r²SCAN+U predicts that MgFe4V2O12 (Cm) has a volume of 12 Å³ per atom.
r²SCAN+U gives Fe2Ni3Mg6O12 (#12) a shear modulus of 110 GPa and a Young's modulus of 275 GPa.
DFT (r2SCAN) predicts that CuVSi (#62) has a formation energy of -0.3 eV per atom.
hybrid DFT (HSE06) predicts that Mn2CuO3 (#8) has a magnetic moment of 0.0 μB per atom.
DFT (PBEsol) gives the (1 1 0) surface of MoCsO3F (#113) a surface energy of 0.3 J/m².
r²SCAN+rVV10 predicts that Pd2SnBi2 (P21/m) has a formation energy of -0.3 eV per atom.
r²SCAN+U gives FeLi2F4 (#141) (remark: the magnetic order is undecided) a magnetic moment of 0.6 μB per atom.
r²SCAN+U gives Co2Ca3O5 (#31) a largest atomic moment of 2.48 μB, a magnetisation of 0.00 T and a lead of parallel spins over the best other order of -43 meV per magnetic atom.